Computed values

Calculations on ordered Ge0.125Si0.875 (P-4m2, No. 115) with vdW-DF-cx (remark: without LO-TO splitting) yield a top optical phonon of 507 cm-1.